First-principles data

pristine Co(0001), reaction Ru(dmbd)(CO)3 → Ru(dmbd)(CO)2* + CO* (Ru(dmbd)(CO)3 = tricarbonyl(2,3-dimethylbutadiene)ruthenium), in-plane cell area 0.84 nm² by rev-vdW-DF2//r²SCAN+rVV10 (remark: not checked against measurements) -> reaction energy from the separated reactants to the adsorbed products, with the surface annealed -3.15 eV
MoO(NH3)Cl* rearrangement to MoO(HCl)(NH2)* over Mo/N-terminated β-Mo2N(001) by rev-vdW-DF2 (remark: this method puts whole depositions too far uphill) -> ΔE_rxn (species adsorbed separately) 2.12 eV
pristine Mo(110), reaction MoCl5 → MoCl4* + Cl* at a full inhibitor layer of 2,2,6,6-tetramethyl-3,5-heptanedione (enol) (bound by Hthd → C11H19O2* + ½ H2; 1.3 per nm²), in-plane cell area 1.54 nm² by r²SCAN+rVV10 (remark: not checked against measurements; other bonds change too) -> ΔE_rxn (separated reactants → adsorbed products) -7.30 eV
amorphous Al2O3 with 7.2 OH per nm², reaction O-H* + Ru(EtCp)(NC4H4) → O-Ru(EtCp)* + pyrrole (Ru(EtCp)(NC4H4) = (ethylcyclopentadienyl)(pyrrolyl)ruthenium), 1.11 nm² cell by r²SCAN+rVV10 (remark: not checked against measurements; one patch of a glass that a learned potential made; the slab has a lower form) -> ΔE_rxn (separated reactants → adsorbed products) -0.42 eV, overall reaction energy, separated reactants to separated products -0.26 eV, byproduct desorption energy, E_des 0.16 eV